Computed values

Calculations on triclinic La₃Mo₁₄O₃₀ (P1̄) with r2SCAN meta-GGA (remark: the magnetic order is undecided) yield a net spin moment of 0.02 μB/atom.
Calculations on LaPTe4 (P-1) with rev-vdW-DF2 yield a formation energy of -0.52 eV atom⁻¹.
Calculations on orthorhombic Ba₄FePaO₈ (Cmmm) with r2SCAN meta-GGA yield a calculated bandgap of 1.57 eV.
Calculations on pyrochlore scandium pyrogermanate with G0W0 with spin-orbit coupling yield a calculated bandgap of 6.43 eV.
With r2SCAN meta-GGA, we obtain for tetragonal MnPt₅Sb (P4/mmm) a modulus of elasticity in shear of 73 GPa and a tensile modulus of 194 GPa.
Calculations on trigonal SrPrCu₂Ge₂ (P3̄m1) with r2SCAN meta-GGA yield an average vacancy-set energy of 1.97 eV.
With r2SCAN meta-GGA, we obtain for orthorhombic Ti₃V₂Mn₃ (Immm) a volume of 13.6 Å^3/atom.
Calculations on the (101) surface of LaZnSbO (P4/nmm) with r²SCAN+rVV10 yield a surface energy per unit area of 0.86 J m⁻².